amorphous 2:3:1 indium-gallium-zinc oxide, O atom (bonded to 2 In and 2 Zn; 2.51 Å from the defect) at an O vacancy holding one H (charge +1; as H on metal; the missing O was bonded to 2 Ga and 1 Zn; nearest metals Ga at 1.7 Å, Ga at 1.7 Å, Zn at 2.6 Å, Ga at 3.5 Å and Zn at 3.5 Å)
functional: r²SCAN
remark: not checked against measurements; a learned potential made the glass; includes a lasting rearrangement of the glass; without the cell's charged background, about 0.2 eV higher per unit of positive charge; with the core hole its sign may differ
initial-state O 1s core-level shift (CLS) from the mean O binding energy in the defect-free film: -0.40 eV
initial-state chemical shift of the O 1s XPS binding energy from the same atom's defect-free value: -0.12 eV

amorphous In-Ga mixed oxide with a molar In-to-Ga ratio of 1:2, O atom (bonded to 3 In; 3.24 Å from the defect) at an O vacancy (charge +2; the missing O was bonded to 1 In and 2 Ga; nearest metals Ga at 2.4 Å, In at 2.5 Å, Ga at 2.5 Å, In at 3.1 Å and Ga at 3.6 Å)
functional: r²SCAN
remark: not checked against measurements; a learned potential made the glass; includes a lasting rearrangement of the glass; without the cell's charged background, about 0.2 eV higher per unit of positive charge; with the core hole its sign may differ
initial-state O 1s core-level shift (CLS) from the mean O binding energy in the defect-free film: -0.30 eV
initial-state chemical shift of the O 1s XPS binding energy from the same atom's defect-free value: 0.22 eV

amorphous In-Ga mixed oxide with a molar In-to-Ga ratio of 1:5, O atom (neighbours Ga at 1.90 Å (which has 4 O), Ga at 1.91 Å (4 O), In at 2.12 Å (5 O); 2.14 Å from the defect) at an O vacancy holding one H (charge +1; as H on metal; the missing O was bonded to 1 In and 2 Ga; nearest metals Ga at 1.7 Å, Ga at 1.8 Å, In at 2.6 Å, Ga at 3.3 Å and In at 3.7 Å)
functional: r²SCAN
remark: not checked against measurements; a learned potential made the glass; without the cell's charged background, about 0.2 eV higher per unit of positive charge; with the core hole its sign may differ
initial-state O 1s core-level shift (CLS) from the mean O binding energy in the defect-free film: 0.42 eV
initial-state chemical shift of the O 1s XPS binding energy from the same atom's defect-free value: 0.65 eV

amorphous In-Zn mixed oxide with a molar In-to-Zn ratio of 2:1, O atom (bonded to 3 In and 1 Zn; 3.68 Å from the defect) at interstitial H (charge -1; as a hydroxyl; nearest metals Zn at 2.5 Å, Zn at 2.6 Å, Zn at 2.6 Å, In at 2.7 Å and In at 2.8 Å)
functional: r²SCAN
remark: not checked against measurements; a learned potential made the glass; it may ionize in a larger cell; metals trap two of the electrons, and in HSE06 such forms are almost never as stable as charge +1; without the cell's charged background, about 0.2 eV higher per unit of positive charge; with the core hole its sign may differ
initial-state O 1s core-level shift (CLS) from the mean O binding energy in the defect-free film: 0.44 eV
initial-state chemical shift of the O 1s XPS binding energy from the same atom's defect-free value: 0.00 eV